Computed values

zircon-type ytterbium orthovanadate
functional: r²SCAN0
spin magnetic moment of Yb: 1.00 μ_B